First-principles data

Within rev-vdW-DF2, a single In_Si defect 3.2 Å beneath the Si-terminated Mo₃Si(110) surface (remark: this method missed its lab check on pure metals) is found to have a substitution energy E_sub with InH₃ gas minus 3/2 H₂ as the In reservoir and solid Si as the Si reservoir of -0.07 eV.

Within rev-vdW-DF2, a single Ta-for-Zr substitution 1.1 Å under the terminating Si plane of ZrSi₂(021) (axes c < a < b) (remark: this method missed its lab check on pure metals) is found to have a substitution energy E_sub (Ta on the Zr site, elemental solid reference states) of 0.97 eV and a segregation energy relative to the equivalent site 4.6 Å below the surface (negative if this site is favored) of -0.13 eV.

W-site Rh in amorphous WSi₂ (mean over sites) was studied in DFT (r2SCAN) (remark: not checked against measurements; a learned potential made the glass), where its energy of substitution with Rh and W chemical potentials taken from the bulk elements equals -0.94 eV.

Ge substituting for one Ir atom in the first layer of the Ir(111) surface was studied in BEEF-vdW on rescaled rev-vdW-DF2 geometries (remark: the same calculation in rev-vdW-DF2 missed its lab check on pure metals), where its substitution energy E_sub (Ge on the Ir site, elemental solid reference states) equals -0.80 eV and its segregation energy relative to the equivalent site 4.4 Å below the surface (negative if this site is favored) equals -1.37 eV.

Within DFT (r2SCAN), Ru-site Ir in amorphous Ru₄₆W₂₈N₂₆ (mean over sites) (remark: not checked against measurements; a learned potential made the glass; only 2 sites gave a value) is found to have an energy of substitution with Ir and Ru chemical potentials taken from the bulk elements of 0.02 eV.

Within RPBE on rescaled rev-vdW-DF2 geometries, Ti substituting for one Mo atom at a depth of 4.4 Å in Mo(110) (remark: the same calculation in rev-vdW-DF2 missed its lab check on pure metals) is found to have a substitution energy E_sub (Ti on the Mo site, elemental solid reference states) of -0.85 eV.

substitutional Ge at the W site 1.2 Å below the Si-terminated (112) surface of tetragonal WSi₂ (Ge relaxes off the site) was studied in r²SCAN+rVV10 on rescaled rev-vdW-DF2 geometries (remark: the same calculation in rev-vdW-DF2 missed its lab check on pure metals; a host atom moved far off its site; metastable, as the impurity lies lower away from the site), where its substitution energy E_sub (Ge on the W site, elemental solid reference states) equals 2.98 eV and its segregation energy relative to the equivalent site 5.1 Å below the surface (negative if this site is favored) equals -1.53 eV.

Within r²SCAN+rVV10 on rescaled rev-vdW-DF2 geometries, substitutional Pt at the Ni site 2.1 Å below the Al/Ni-terminated NiAl(110) surface (remark: the same calculation in rev-vdW-DF2 missed its lab check on pure metals) is found to have a substitution energy ΔE_sub (Pt source: solid Pt, Ni sink: bulk ferromagnetic Ni) of -0.67 eV and a segregation energy relative to the equivalent site 4.2 Å below the surface (negative if this site is favored) of -0.14 eV.